First-principles data

Crystal  Symmetry  Theory  Surface energy γ [J/m2]
Ni(NO3)2·2H2O (100)  P21/c  r2SCAN+U+rVV10  0.27
Sm5Ag2Sb (112)  I4/mcm  r2SCAN+rVV10  1.21